Within r²SCAN+rVV10, C18H18O in P21 is found to have a V/N of 9.0 Å3/atom. magnesium gold antimonide (Mg4Au5Sb) in P4/mmm was studied in DFT (r2SCAN), where its V/N equals 18.5 Å3/atom. YSc2Au in Immm was studied in DFT (r2SCAN), where its V/N equals 24.1 Å3/atom. Sc5Zn2Ga5 intermetallic in Immm was studied in DFT (r2SCAN), where its V/N equals 18.3 Å3/atom. CuGaAl6 in P4/mmm was studied in DFT (r2SCAN), where its V/N equals 15.3 Å3/atom. zinc telluride (ZnTe5) in Cmmm was studied in r²SCAN+rVV10, where its V/N equals 29.8 Å3/atom. lead mercury fluoride (Pb2HgF6) in Immm was studied in DFT (r2SCAN), where its V/N equals 16.2 Å3/atom. Within DFT (r2SCAN), Ti5NiIr4 in P4/mmm is found to have a V/N of 14.6 Å3/atom.